When a silicon self-interstitial (Siᵢ) in andalusite (Al₂SiO₅) is calculated with r2SCAN with HSE06 band edges, the emission FWHM at 300 K for hole capture in charge state +1 is 0.83 eV.